Computed values

r2SCAN meta-GGA gives intermetallic NbMnRhGa (space group F-43m) a plasma frequency of 2.51 eV, a rms Fermi velocity of 2.38 ×10⁵ m/s and a resistivity times mean free path of 20.3 ×10⁻¹⁶ Ω m².